Simulation summary

* substitutional Mn on the Si site at the CSL interface of B20-type CoSi(001) against O-terminated α-quartz SiO2(0001), 1 solute per 1.54 nm², 8:7 surface unit cell match, twist angle 0°, SiO2 strain 2.9% and 1.8%: DFT (PBEsol) (remark: not checked against measurements; an idealized interface, with no sites tried inside the SiO2; the partner has distorted; the host has moments that may be an artifact; the interface was relaxed in a higher electronic state) segregation energy from a substitutional site in bulk CoSi (negative if bound) (most stable site) -0.60 eV